Simulation summary

[PBEsol ΔSCF on r2SCAN geometries] alpha-quartz SiO₂ (P3₂21), K in an interstitial position adjacent to Mg at the Si position, charge -1, atom: K with 9 O at 2.40 to 3.01 Å, 1 Mg at 2.80 Å and 2 Si at 3.04 to 3.08 Å, part of the defect (remark: such values missed their lab check, which had only other elements): K 2p binding energy minus that of interstitial potassium in charge state +1 = -2.27 eV